Relaxed structures from a DFT study of interstitial C near the interface of nitrided SiO2 on the polar faces of 4H-SiC

They can include metastable forms and reference structures, such as a clean host or a free molecule. Learned potentials proposed many of the starting structures, and made any amorphous part.

A periodic cell (C167H6N26O124Si244, charge +1, net moment 1 μB), relaxed in HSE06:
567
Lattice="10.6704 11.089 0 -11.524 11.089 0 -0.4669 -0.38 26.8402" pbc="T T T"
C -3.54 11.751 0.546
N -3.796 15.04 0.547
C 7.559 11.786 0.56
C 3.264 7.3 0.704
C 0.191 7.949 0.693
C -9.546 13.144 0.727
C 1.66 13.145 0.723
C 2.872 18.383 0.715
C -0.176 19.081 0.689
C -0.992 2.936 0.816
C -4.762 6.514 0.772
C -1.256 14.017 0.808
C -4.88 14.565 0.819
C -5.209 17.626 0.754
C 1.134 5.073 0.89
N -2.726 8.773 0.912
N 8.376 8.789 0.907
N -5.703 9.551 0.902
N 5.4 9.576 0.891
N -0.552 10.976 0.915
N 10.528 10.97 0.92
N -6.649 12.366 0.935
C 0.835 16.166 0.896
N 4.006 4.307 0.997
N -1.874 5.823 1.036
N -8.681 10.231 0.967
N 2.45 10.253 0.964
N 4.596 12.464 0.953
N 6.669 14.693 1
N 3.786 15.373 1.006
N -2.124 17.04 1.043
Si -6.069 7.84 1.317
Si 5.007 7.882 1.302
Si 1.976 8.562 1.349
Si -1.055 9.289 1.313
Si -3.996 9.969 1.278
Si 7.103 10.013 1.274
Si -1.777 12.227 1.334
Si 9.288 12.223 1.328
Si -4.994 12.738 1.347
Si -1.474 20.382 1.316
Si 0.724 3.335 1.446
Si -3.063 7.07 1.433
Si -7.023 10.69 1.397
Si 4.139 10.766 1.388
Si -9.976 11.406 1.379
Si 1.161 11.419 1.375
Si 6.264 12.988 1.375
Si -7.852 13.657 1.387
Si 3.365 13.676 1.391
Si 0.441 14.419 1.444
Si -3.457 18.181 1.421
Si 1.571 19.637 1.354
Si -2.332 4.133 1.458
Si 2.822 5.555 1.458
Si -0.204 6.262 1.494
Si -2.356 15.371 1.455
Si 5.426 15.865 1.465
Si -5.962 15.995 1.472
Si 2.556 16.612 1.459
Si -0.47 17.424 1.513
C -6.103 7.77 3.227
C 4.987 7.775 3.211
C 1.984 8.502 3.243
C -0.975 9.244 3.222
C -3.971 10.029 3.199
C 7.127 10.028 3.198
C -1.837 12.227 3.22
C 9.252 12.221 3.229
C -4.83 12.949 3.211
C -1.399 20.326 3.224
C 0.732 3.334 3.309
C -2.269 4.088 3.321
C 2.851 5.577 3.319
C -0.136 6.296 3.341
C -3.124 7.06 3.303
C -6.967 10.718 3.276
C 4.141 10.735 3.268
C -9.955 11.465 3.265
C 1.153 11.474 3.261
C 6.288 12.943 3.263
C -7.831 13.675 3.268
C 3.298 13.681 3.281
C 0.346 14.428 3.308
C -2.67 15.192 3.264
C -5.69 15.91 3.292
C 5.436 15.917 3.327
C 2.472 16.656 3.324
C -3.542 18.148 3.283
C 1.568 19.584 3.251
C -0.512 17.392 3.354
Si 0.291 1.603 3.901
Si 2.433 3.833 3.928
Si -0.56 4.566 3.943
Si -3.539 5.329 3.946
Si 4.554 6.079 3.924
Si 1.568 6.801 3.935
Si -1.418 7.546 3.926
Si -4.402 8.295 3.885
Si 6.695 8.301 3.871
Si -7.39 8.995 3.895
Si 3.701 9.012 3.88
Si 0.718 9.746 3.886
Si -2.261 10.488 3.857
Si 8.835 10.486 3.86
Si -5.258 11.213 3.892
Si 5.849 11.23 3.896
Si -8.251 11.948 3.909
Si 2.863 11.962 3.909
Si -0.118 12.701 3.897
Si -3.113 13.446 3.857
Si 7.98 13.442 3.91
Si -6.123 14.17 3.894
Si 5.009 14.178 3.92
Si 2.048 14.922 3.939
Si -0.939 15.662 3.943
Si -3.968 16.426 3.895
Si 4.168 17.15 3.935
Si 1.189 17.881 3.948
Si -1.826 18.63 3.922
Si 0.294 20.824 3.892
C 0.296 1.607 5.788
C 2.441 3.835 5.804
C -0.552 4.572 5.816
C -3.539 5.327 5.82
C 4.574 6.063 5.797
C 1.579 6.797 5.815
C -1.415 7.544 5.806
C -4.405 8.286 5.785
C 6.692 8.282 5.772
C -7.387 9.002 5.792
C 3.706 9.005 5.781
C 0.723 9.741 5.779
C -2.264 10.485 5.756
C 8.834 10.479 5.762
C -5.251 11.231 5.782
C 5.848 11.226 5.791
C -8.239 11.962 5.795
C 2.862 11.965 5.798
C -0.127 12.701 5.781
C -3.119 13.448 5.753
C 7.985 13.44 5.797
C -6.098 14.181 5.776
C 5.009 14.183 5.803
C 2.027 14.926 5.814
C -0.973 15.66 5.808
C -3.972 16.41 5.777
C 4.159 17.153 5.814
C 1.169 17.881 5.825
C -1.837 18.626 5.8
C 0.299 20.823 5.784
Si 0.73 3.335 6.418
Si -2.266 4.084 6.419
Si 2.867 5.565 6.423
Si -0.135 6.308 6.423
Si -3.121 7.052 6.432
Si -6.102 7.784 6.435
Si 4.991 7.787 6.423
Si 2.003 8.518 6.433
Si -0.982 9.263 6.419
Si -3.969 10.001 6.412
Si 7.127 9.998 6.412
Si -6.96 10.729 6.42
Si 4.14 10.73 6.421
Si -9.948 11.458 6.407
Si 1.154 11.462 6.405
Si -1.838 12.205 6.386
Si 9.26 12.198 6.403
Si 6.281 12.948 6.428
Si -4.819 12.953 6.409
Si -7.803 13.689 6.414
Si 3.305 13.689 6.424
Si 0.314 14.424 6.417
Si -2.695 15.174 6.396
Si -5.675 15.911 6.415
Si 5.428 15.912 6.438
Si 2.457 16.653 6.435
Si -0.552 17.397 6.42
Si -3.548 18.137 6.414
Si 1.581 19.604 6.441
Si -1.409 20.348 6.42
C -1.409 1.103 8.277
C 0.735 3.338 8.294
C -2.271 4.09 8.286
C -5.248 4.822 8.32
C 2.876 5.564 8.295
C -0.137 6.312 8.294
C -3.118 7.047 8.319
C -6.105 7.779 8.319
C 4.99 7.778 8.309
C -9.092 8.513 8.331
C 2.003 8.515 8.325
C -0.981 9.265 8.307
C -3.972 9.998 8.301
C 7.125 9.994 8.302
C -6.958 10.729 8.311
C 4.138 10.728 8.313
C -9.941 11.454 8.282
C 1.156 11.457 8.28
C -1.839 12.198 8.263
C -4.819 12.955 8.295
C 6.279 12.951 8.312
C -7.791 13.694 8.287
C 3.308 13.693 8.297
C 0.309 14.428 8.292
C -2.7 15.18 8.266
C -5.678 15.911 8.3
C 2.454 16.652 8.306
C -0.56 17.399 8.29
C -3.546 18.131 8.304
C -1.406 20.349 8.308
Si -1.006 2.837 8.87
Si -3.966 3.592 8.943
Si 1.161 5.098 8.893
Si -1.831 5.806 8.94
Si -2.686 8.775 8.942
Si 5.418 9.495 8.948
Si -11.642 10.984 8.939
Si -0.546 10.988 8.933
Si -3.539 11.722 8.93
Si 7.559 11.717 8.938
Si -6.527 12.457 8.936
Si 4.571 12.455 8.944
Si -9.49 13.168 8.888
Si 1.609 13.168 8.889
Si -1.433 13.93 8.86
Si -4.394 14.684 8.929
Si -7.381 15.418 8.946
Si 0.738 16.187 8.893
Si -2.258 16.894 8.929
Si -5.254 17.636 8.94
Si -3.114 19.86 8.938
Si -4.825 6.547 8.953
Si -7.809 7.28 8.966
Si 3.285 7.281 8.958
Si 0.289 8.025 8.956
Si -5.677 9.497 8.95
Si -8.668 10.238 8.96
Si 2.428 10.238 8.958
Si 3.719 15.416 8.958
Si -0.136 19.112 8.957
C -1.013 2.835 10.714
C 1.165 5.11 10.749
C -9.478 13.157 10.745
C 1.619 13.157 10.745
C -1.441 13.927 10.705
C 0.739 16.199 10.75
C -3.959 3.598 10.833
C -1.826 5.802 10.836
C -4.822 6.546 10.843
C -2.684 8.782 10.831
C -5.684 9.486 10.845
C 5.412 9.484 10.844
C -11.633 10.992 10.839
C -0.538 10.996 10.835
C -3.537 11.726 10.823
C 7.561 11.722 10.83
C -6.532 12.457 10.827
C 4.565 12.455 10.835
C -4.387 14.688 10.82
C -2.253 16.89 10.826
C -5.25 17.634 10.833
C -3.111 19.868 10.828
C -7.818 7.271 10.866
C 3.278 7.271 10.861
C 0.277 8.02 10.859
C -8.674 10.231 10.865
C 2.421 10.231 10.864
C -7.377 15.419 10.851
C 3.721 15.418 10.86
C -0.149 19.107 10.86
Si 0.732 3.336 11.141
Si 0.304 14.425 11.139
Si -1.389 1.144 11.437
Si -2.231 4.064 11.44
Si -3.107 7.05 11.437
Si -1.817 12.236 11.431
Si -4.825 12.965 11.434
Si 6.273 12.962 11.441
Si -2.659 15.154 11.431
Si -3.535 18.137 11.431
Si -5.232 4.823 11.482
Si 2.844 5.542 11.49
Si -0.121 6.278 11.49
Si -6.112 7.753 11.496
Si 4.984 7.752 11.491
Si -9.114 8.496 11.487
Si 1.983 8.497 11.486
Si -0.981 9.284 11.474
Si -3.979 10.003 11.451
Si 7.118 10 11.452
Si -6.958 10.729 11.46
Si 4.139 10.727 11.462
Si -9.935 11.486 11.503
Si 1.161 11.486 11.502
Si -7.82 13.691 11.459
Si 3.277 13.69 11.463
Si -5.659 15.912 11.475
Si 2.417 16.63 11.493
Si -0.549 17.366 11.488
Si -1.408 20.37 11.475
C 0.733 3.33 12.864
C 0.305 14.418 12.861
C -1.371 1.172 13.332
C -3.099 7.062 13.298
C -3.99 10.013 13.334
C 7.108 10.01 13.335
C -6.962 10.714 13.347
C 4.135 10.713 13.349
C -1.799 12.263 13.326
C -4.842 12.977 13.301
C 6.256 12.975 13.307
C -2.622 15.14 13.346
C -3.526 18.149 13.293
C -2.194 4.051 13.354
C -5.191 4.833 13.393
C 2.824 5.503 13.425
C -0.129 6.253 13.44
C -6.13 7.723 13.414
C 4.967 7.722 13.41
C -9.132 8.485 13.368
C 1.966 8.486 13.368
C -0.987 9.316 13.381
C -7.837 13.704 13.364
C 3.259 13.703 13.368
C -5.618 15.922 13.387
C 2.396 16.591 13.426
C -0.557 17.341 13.437
C -1.414 20.403 13.381
C -9.934 11.508 13.487
C 1.163 11.508 13.487
Si 0.357 1.842 13.887
Si -2.692 2.359 13.923
Si 2.209 3.737 13.879
Si -0.373 4.383 13.893
Si -3.432 5.334 13.921
Si -7.416 8.985 13.924
Si 3.681 8.983 13.925
Si -2.297 10.558 13.938
Si 8.801 10.556 13.94
Si -5.271 11.254 13.938
Si 5.827 11.252 13.941
Si -0.071 12.931 13.885
Si -3.119 13.449 13.916
Si 1.781 14.825 13.879
Si -0.802 15.471 13.889
Si -3.858 16.422 13.916
Si -1.42 7.586 13.953
Si -4.399 8.268 13.965
Si 6.699 8.265 13.963
Si -8.191 11.981 13.999
Si 2.907 11.98 14.002
Si -6.104 14.219 13.985
Si 4.994 14.218 13.987
Si -1.848 18.673 13.952
Si -6.546 5.962 14.054
Si 4.552 5.962 14.052
Si 1.566 6.735 14.081
Si -10.381 9.744 14.063
Si 0.716 9.746 14.063
Si 1.137 17.822 14.08
C 0.734 3.3 15.176
C 0.304 14.388 15.173
H -4.384 8.267 15.445
H 6.714 8.26 15.442
O -3.135 5.459 15.531
O -7.615 8.944 15.545
O 3.483 8.942 15.546
O -3.557 16.545 15.526
O -2.709 2.19 15.56
O -2.552 10.746 15.57
O 8.547 10.739 15.573
O -7.885 12.064 15.621
O 3.214 12.062 15.623
O -3.138 13.284 15.554
O 4.554 5.675 15.691
N -1.591 7.782 15.664
N -5.227 11.507 15.679
N 5.873 11.504 15.682
N -6.151 14.197 15.745
N 4.947 14.195 15.746
O 4.124 16.763 15.693
N -2.017 18.867 15.664
N 0.734 9.431 15.807
N 0.308 20.516 15.806
N 1.633 6.802 15.859
N 1.205 17.886 15.856
Si 7.493 11.844 16.185
Si -3.607 11.851 16.181
H 0.719 3.272 16.264
Si -8.97 8.44 16.279
Si 2.128 8.445 16.285
Si -6.47 12.56 16.284
Si 4.63 12.558 16.285
H 0.287 14.359 16.261
Si -2.104 6.326 16.426
Si -2.524 17.407 16.423
O -0.733 5.452 16.692
Si -0.618 8.78 16.69
Si -6.506 15.586 16.731
Si 4.59 15.585 16.73
O -1.153 16.533 16.687
Si -1.043 19.865 16.692
Si 0.612 6.265 17.174
Si 0.188 17.349 17.175
O -4.965 5.174 17.704
O -2.87 6.772 17.747
O 0.032 7.691 17.717
O -5.39 16.263 17.705
O -0.398 18.772 17.716
O -8.521 8.433 17.807
O 2.579 8.454 17.813
O -1.323 9.699 17.819
O -3.619 11.965 17.759
O 7.488 11.95 17.764
O -7.591 15.023 17.84
O 3.505 15.021 17.838
O -3.282 17.843 17.751
O -1.729 20.791 17.824
O -6.624 12.608 17.9
O 4.484 12.608 17.9
Si -4.212 6.342 18.521
Si -4.63 17.428 18.521
O 1.157 5.662 18.601
O 0.731 16.75 18.606
O -5.132 7.663 18.701
O 5.987 7.669 18.691
Si -7.529 13.674 18.748
O 0.266 0.674 18.842
O -0.106 11.732 18.808
Si 3.587 13.678 18.753
O -9.014 13.08 18.949
O 2.109 13.077 18.978
Si -1.066 10.482 19.202
Si -1.507 21.565 19.22
Si -8.64 8.862 19.341
O -5.04 10.322 19.314
O 6.024 10.334 19.314
Si -3.893 11.471 19.261
Si 7.197 11.458 19.263
Si 2.48 8.852 19.358
O -9.045 10.425 19.363
O 2.106 10.422 19.417
Si -9.808 11.839 19.564
Si 1.318 11.827 19.576
Si -5.566 8.833 19.731
Si 5.549 8.828 19.734
O 8.567 10.809 19.772
O -2.495 10.881 19.767
O -3.644 5.798 19.925
O -4.072 16.888 19.932
Si 0.686 6.377 20.02
O 3.961 8.743 19.978
O -7.157 8.794 19.96
Si 0.261 17.465 20.026
O -0.948 6.211 20.121
O 1.439 7.833 20.084
O -4.125 12.808 20.134
O 7.005 12.802 20.135
O -1.374 17.285 20.13
O 1.003 18.928 20.081
O -6.917 13.866 20.225
O 4.221 13.884 20.216
O -0.371 9.821 20.55
O -0.799 20.922 20.569
Si -2.281 5.501 20.744
O -2.151 3.874 20.846
Si -2.711 16.587 20.753
O -2.602 14.958 20.863
O 6.24 8.455 21.139
O -4.922 8.447 21.154
O -10.094 11.97 21.167
O 0.985 11.964 21.169
Si -3.157 2.694 21.328
Si -3.617 13.781 21.333
O 1.188 5.662 21.393
O 0.77 16.763 21.403
Si -6.405 13.691 21.741
Si 4.729 13.703 21.733
Si -10.873 10.696 21.83
Si 0.209 10.682 21.818
O -4.987 14.46 21.893
O 6.148 14.468 21.887
O -3.489 10.398 22.116
O -2.521 6.097 22.219
O 7.644 10.399 22.172
O -6.092 12.157 22.18
O 5.035 12.166 22.165
O -2.944 17.185 22.23
O -2.437 1.826 22.495
Si -4.489 9.198 22.494
Si 6.635 9.195 22.499
O -2.902 12.903 22.499
O 3.598 14.222 22.748
O -0.548 0.063 22.789
O -9.814 9.938 22.799
O 1.254 9.919 22.798
O -1.002 11.138 22.761
O -7.536 14.198 22.765
Si 1.287 5.774 22.994
Si -2.561 11.392 22.969
Si 8.564 11.415 23.009
Si 0.879 16.859 23.005
O -5.743 9.823 23.291
O 5.35 9.809 23.251
O -3.741 8.15 23.419
O 7.349 8.134 23.442
O 1.842 4.368 23.535
Si -3.357 6.599 23.482
O 2.331 6.913 23.456
Si 4.874 11.318 23.53
O 1.434 15.447 23.529
Si -3.774 17.677 23.499
O 1.918 18 23.474
Si -6.228 11.33 23.56
O -4.691 5.709 23.689
O -5.107 16.775 23.7
O -0.092 6.103 23.757
O 3.312 11.288 23.849
O -0.504 17.178 23.773
O -7.779 11.303 23.925
Si 3.183 3.656 24.039
Si 2.793 14.757 24.026
Si 2.046 10.354 24.145
Si -9.057 10.364 24.171
O -2.918 11.037 24.532
O 8.205 11.109 24.576
O -6.508 7.329 24.698
O 4.575 7.308 24.669
O 4.207 4.664 24.791
Si -5.796 5.878 24.841
Si 5.287 5.863 24.823
O -2.455 6.547 24.803
Si -8.104 7.526 24.807
Si 2.981 7.52 24.79
O 5.715 11.938 24.79
O -5.363 11.977 24.801
O 3.781 15.786 24.783
O -2.867 17.613 24.819
O -8.548 9.053 24.942
O 2.563 9.052 24.926
Si -0.977 6.049 25.107
O -10.017 11.23 25.134
O 1.123 11.224 25.138
O -8.891 13.634 25.084
O 2.283 13.625 25.066
Si -1.382 17.133 25.127
O -0.068 2.172 25.225
O -0.398 13.268 25.196
O -2.839 2.364 25.366
O -3.156 13.373 25.375
O -1.143 4.473 25.488
Si -3.89 11.901 25.5
Si 7.175 11.948 25.517
O -1.543 15.55 25.509
Si 1.406 1.659 25.685
Si 1.068 12.745 25.681
Si -1.381 2.914 25.837
Si -1.708 13.975 25.822
O 2.542 6.715 26.14
O -0.302 7.137 26.146
O -4.988 5.882 26.234
O -5.438 16.973 26.227
O 2.13 17.805 26.154
O -0.696 18.231 26.151
H 0.728 4.701 26.643
H 0.408 15.804 26.647
